DFT results

crystal	space group	system	method	remark	result
ferroelectric LiNbO3	R3c	Zr on Li's site	r2SCAN with HSE06 band edges	further charges may be stable	transition level above valence band (+3/+2) 4.21 eV; transition level below conduction band (+3/+2) 0.83 eV
full-Heusler Fe2MnSi	-	(110) face, terminated by Fe2MnSi over Fe2MnSi	DFT (r2SCAN)	-	work function 4.71 eV